Within r²SCAN, a tetragonal MgBeTe2(114) slab (space group I-42d) is found to have a surface energy σ of 0.53 J m⁻². orthorhombic DyIrGe2 (space group Immm) was studied in r²SCAN+rVV10, where its bulk modulus B equals 140 GPa. Within r²SCAN+rVV10, monoclinic Ti5Te8 (space group C2/m) is found to have a largest atomic magnetic moment of 0.68 μB, a μ_0M_s of 0.00 T, a Fermi-level spin polarization magnitude of 0.00 % and a magnetic energy difference ΔE = E_other − EFM (lowest-energy other order) of -7 meV per magnetic atom. Within GGA-PBEsol, Fe3B2 (space group P4/mbm) is found to have a shear modulus μ of 139 GPa and a Young modulus of 355 GPa. Experimentally, MgO (Fm-3m) has a bulk modulus of 167 GPa (room temperature or extrapolated to static limit). Within r²SCAN+U, MgO (space group Fm-3m) is found to have a bulk modulus B of 167 GPa. a cubic CrGa4(110) slab (space group Im-3m) (treated as non-magnetic) was studied in r²SCAN, where its WF equals 3.91 eV. Within r²SCAN+rVV10, trigonal Al2VS4 (space group P-3m1) is found to have a bulk modulus B of 43 GPa. orthorhombic CdSiAsP (space group I2_12_12_1) was studied in r²SCAN, where its V/N equals 22.5 Å^3/atom. rhombohedral Ca5Al9 (space group R-3m) was studied in the RPA on formation and cohesion (on r²SCAN's orbitals), where its cohesive energy in the random-phase approximation equals 2.93 eV per atom and its compound formation energy from RPA total energies equals -0.31 eV per atom. tetragonal LiSiBO4 (space group I-4) was studied in r²SCAN0, where its theoretical minimum direct energy gap equals 10.43 eV, its density equals 2.82 g/cm3 and its energy relative to competing phases equals -5 meV atom⁻¹. a rhombohedral TlBiSe2(0001) slab (space group R-3m) was studied in r²SCAN+rVV10, where its surface energy σ equals 0.34 J m⁻². Within r²SCAN, cubic SrSnO3 (space group Pm-3m) is found to have a first-step weight loss due to O2 release of 6.3 %. tetragonal CdIn2F4 (space group I4/mmm) was studied in rev-vdW-DF2, where its V/N equals 17.2 Å^3/atom. Within r²SCAN, tetragonal SrAuAl6 (space group P4/mmm) is found to have a density of 4.54 g/cm3, an energy relative to competing phases of 5 meV atom⁻¹, an energy of cohesion of 3.69 eV per atom and a D(EF) of 0.21 per eV per atom. Within r²SCAN+U, Y2CuO4 (space group Cmce) is found to have a ΔHf of -3.04 eV per atom. The (102) surface of Zn3MnS4 (space group I-42m) was studied in r²SCAN, where its surface energy σ equals 0.56 J m⁻². Within diffusion Monte Carlo on cohesion (with LDA's fixed nodes), hexagonal Na2O2 (space group P-62m) is found to have a DMC cohesive energy of 3.11 eV per atom. Within AMSET (on r²SCAN's bands), 2H-MoTe2 (space group P6_3/mmc) (light: 520, lifetime: 1, gap: G0W0, bands: semilocal) is found to have a μn in the cell of 598.6 cm²/Vs and a hole mobility μp in the solar cell of 138.8 cm²/Vs. an orthorhombic TaCuAl(110) slab (space group Amm2) was studied in r²SCAN, where its surface energy σ equals 2.35 J m⁻². a tetragonal Sc4FeAl3(103) slab (space group P4/mmm) was studied in r²SCAN, where its WF equals 3.75 eV. tetragonal Fe2Ni5Al (space group I4/mmm) was studied in r²SCAN, where its density equals 8.11 g/cm3, its energy relative to competing phases equals 23 meV atom⁻¹, its energy of cohesion equals 4.75 eV per atom and its D(EF) equals 0.60 per eV per atom. Cu2InGaTe4 (space group I-4) was studied in r²SCAN+rVV10, where its density equals 6.02 g/cm3, its energy relative to competing phases equals 4 meV atom⁻¹ and its energy of cohesion equals 3.32 eV per atom. Within r²SCAN+U, triclinic Li3Ni5O10 (space group P1) is found to have a shear modulus μ of 62.4 GPa and a Young modulus of 157 GPa. Within r²SCAN, the (105) surface of NbNi15Sb4 (space group P4/mmm) is found to have a surface energy σ of 1.77 J m⁻².